Simulation summary

Compound, Case, Functional, Remark, Deformation energy of the surface [eV], Deformation energy of the adsorbate [eV], Interaction energy of the deformed adsorbate and surface [eV], Nonlocal dispersion term of the adsorption energy [eV], Zero-point energy change on adsorption [eV], Highest harmonic wavenumber of the adsorbate [cm-1]
"adsorption structure of RuO4 on dehydrated a-SiO2 bearing 1.4 free OH nm⁻² and strained, surface-exposed silicon atoms", "undissociated, 0.69 molecules/nm²", r2SCAN+rVV10, "one small patch, and a learned potential made the glass; the surface is metastable, as it has a lower form", 1.31, 0.71, -2.93, -0.32, 0.05, 986
TiI4 adsorbed on bare Co(0001), "coverage 1.19 per nm², intact", r2SCAN+rVV10, "partly dissociated, with a bond stretched by over 18%", 0.18, 3.96, -8.88, -1.21, -0.01, 266